First-principles data

BaLaF5 (barium lanthanum fluoride) in C2/c, neutral La antisite on the Ba site (LaBa), 28-atom supercell, referenced to the pure elements by SevenNet-l3i5 (machine-learned potential) -> E_form 0.46 eV
BaYB12 (barium yttrium boride) in P4/mmm, neutral interstitial Y (Y_{i}), 28-atom supercell, referenced to the pure elements by r2SCAN -> E_form 5.53 eV
CsRb3Cu2As2 in Pm, neutral Cs-on-Rb antisite (next to 4 As, 2 Cs, 4 Cu and 4 Rb), 32-atom cell, from the pure elements by LDA (remark: doubtful: it includes the strain energy of another functional's geometry) -> E_form -0.13 eV
Ga5N4As in R3m, neutral Ga monovacancy (VGa) (site 5 of 5), 30-atom supercell, referenced to the pure elements by HSE06 (remark: doubtful: it includes the strain energy of another functional's geometry) -> E_form 4.23 eV
intermetallic Nb3W5 in Im-3m, neutral W monovacancy (VW) (next to 8 W), Nb-rich limit, 32-atom supercell by MACE-MPA-0 (machine-learned potential) -> E_form 4.51 eV
Rb4KI5 in Immm, neutral K-on-Rb antisite (site 2 of 2), 30-atom cell, from the pure elements by WC (remark: doubtful: it includes the strain energy of another functional's geometry) -> E_form 0.14 eV
intermetallic Mg3Zn8Al in Cm, neutral Al antisite on the Mg site (AlMg) (next to 1 Al, 3 Mg and 12 Zn), 36-atom supercell, referenced to the pure elements by r2SCAN -> E_form 0.76 eV
Zr3Ge3N8 in Imm2, neutral N vacancy (next to 3 Ge and 1 Zr), 28-atom cell, from the pure elements by rMS-RPBEl (remark: doubtful: it includes the strain energy of another functional's geometry) -> E_form 1.07 eV
CsSrF3 in R-3c, neutral F vacancy, 30-atom cell, from the pure elements by SevenNet-l3i5+D3(BJ) (machine-learned potential) -> E_form 4.94 eV
intermetallic Y3In4 in R-3, neutral Y monovacancy (VY), Y-rich limit, 28-atom supercell by MACE-MPA-0 (machine-learned potential) -> E_form 1.51 eV
Ti2TaNbC2 in P3m1, neutral Nb vacancy (site 1 of 2), 48-atom cell, from the pure elements by r2SCAN -> E_form 5.31 eV
NbW3Si8 (niobium tungsten silicide) in P4/mmm, neutral Si monovacancy (VSi) (site 2 of 4), 48-atom supercell, referenced to the pure elements by MS-B86bl (remark: doubtful: it includes the strain energy of another functional's geometry) -> E_form 2.83 eV
intermetallic La5ZnPb3 in P63/mcm, neutral La antisite on the Zn site (LaZn), 36-atom supercell, referenced to the pure elements by r2SCAN -> E_form 1.06 eV
intermetallic Sr2In in I4/mmm, neutral In monovacancy (VIn), In-rich limit, 27-atom supercell by r2SCAN -> E_form 1.50 eV
CsKPdH4 (cesium potassium palladium hydride) in I-4m2, neutral H monovacancy (VH), 56-atom supercell, referenced to the pure elements by r2SCAN -> E_form 1.17 eV
2H-copper gallium oxide, neutral Cu monovacancy (VCu), 32-atom supercell, referenced to the pure elements by r2SCAN -> E_form 1.33 eV